WC gives rock-salt NaCl (Fm-3m) (+2.4% biaxial strain in the (110) plane, other dimensions held) a strain energy of 3.658 meV/atom and an average of the two in-plane principal stresses (tension taken as positive) of 1.289 GPa.
MACE-MPA-0 (machine-learned potential) predicts that D022 VAl₃ (I4/mmm) ((110) in-plane biaxial strain of +1%) has a strain energy of 2.826 meV/atom and an average of the two in-plane principal stresses (tension taken as positive) of 3.130 GPa.
CHGNet 0.3.0 (machine-learned potential) gives intermetallic Ti₃Co₂Ir₃ (P6̄2m) (-3.6% uniaxial deformation along [0001], cell otherwise fixed) a strain energy of 14.20 meV/atom and a stress along the uniaxial loading direction (positive for tension) of -10.16 GPa.
r²SCAN predicts that intermetallic RuIn₃ (P4₂/mnm) (+2.4% shear deformation between [001] and [110]) has a strain energy of 2.661 meV/atom and a shearing stress of 1.579 GPa.
PBEsol gives ZnIn2SnO6 (R3) (-1.2% uniaxial strain along [0001]) a strain energy of 0.859 meV/atom and a stress along the uniaxial loading direction (positive for tension) of -1.891 GPa.
LDA gives CuInSe2 (P-4m2) (-3% biaxial strain in the (001) plane) a strain energy of 8.966 meV/atom and an average of the two in-plane principal stresses (tension taken as positive) of -2.044 GPa.
PET-OMAD-S (machine-learned potential) predicts that AlBAs₂ (P4̄m2) ((100) in-plane biaxial strain of -1%) has a strain energy of 2.234 meV/atom and an average of the two in-plane principal stresses (tension taken as positive) of -2.032 GPa.
SevenNet-l3i5+D3(BJ) (machine-learned potential) predicts that As2Se3 (P-3m1) (+0.8% biaxial strain in the (0001) plane) has a strain energy of 0.807 meV/atom and an average of the two in-plane principal stresses (tension taken as positive) of 0.686 GPa.
BLYP predicts that Ba₂ZnWO₆ (barium zinc tungsten oxide) (Fm3̄m) ((110) in-plane biaxial strain of +2.4%) has a strain energy of 10.73 meV/atom and an average of the two in-plane principal stresses (tension taken as positive) of 4.722 GPa.
PBEsol+D3 gives ordered AlP₀.₅As₀.₅ (P4̄m2) ((110) in-plane biaxial strain of -1%) a strain energy of 1.600 meV/atom and an average of the two in-plane principal stresses (tension taken as positive) of -1.188 GPa.
BLYP predicts that YAlF₆ (yttrium aluminum fluoride) (Fm3̄m) ((001) in-plane biaxial strain of +3%) has a strain energy of 19.96 meV/atom and an average of the two in-plane principal stresses (tension taken as positive) of 6.025 GPa.
HSE06 predicts that HgZn3S3Te (R3m) (+0.8% uniaxial strain along [1-100]) has a strain energy of 0.346 meV/atom and a stress along the uniaxial loading direction (positive for tension) of 0.593 GPa.
rSCAN predicts that hexagonal-diamond Ge (P63/mmc) (+4.5% shear strain between [0001] and [11-20]) has a strain energy of 6.369 meV/atom and a shearing stress of 1.957 GPa.
PBEsol predicts that ordered Cd₀.₅Zn₀.₅S₀.₇₅Se₀.₂₅ (Cmm2) (+1.2% axial strain in the [010] direction) has a strain energy of 0.656 meV/atom and a stress along the uniaxial loading direction (positive for tension) of 0.775 GPa.
r²SCAN predicts that greenockite (CdS) (+0.5% axial strain in the [11̄00] direction) has a strain energy of 0.062 meV/atom and a stress along the uniaxial loading direction (positive for tension) of 0.244 GPa.
r²SCAN+SOC predicts that ordered Al₀.₂₅In₀.₂₅Ga₀.₅As₀.₇₅Sb₀.₂₅ (Amm2) ((001) in-plane biaxial strain of +1.5%) has a strain energy of 3.435 meV/atom and an average of the two in-plane principal stresses (tension taken as positive) of 1.402 GPa.